Computed values

According to DFT-HSE06, interstitial O near the interface of amorphous ZrO2 on amorphous SiO2 (0.4 Å into the amorphous ZrO2 from interface 1, bonded to 1 O + 1 Zr at charge +2, bonded to 1 Si + 1 Zr at charge -2) (remark: one site in one model; a metastable level; includes a wider rearrangement of the stack; not converged with the cell's size; this method missed its lab check; includes rebonding) has a vertical level above valence band of amorphous ZrO2 (charge -1 to -2) of 2.92 eV, a relaxation energy after the vertical transition (charge -1 to -2) of 1.80 eV and a mass-weighted displacement ΔQ between the charge states (-1/-2) of 9.7 amu^½ Å.